DFT results

Within r2SCAN, a 2D sheet of Sn3TeSSe4 is found to have a mixing enthalpy ΔH_mix with respect to Sn3S2Se4 and Sn3Te2Se4 in the same 2D structure of 14.28 meV/atom.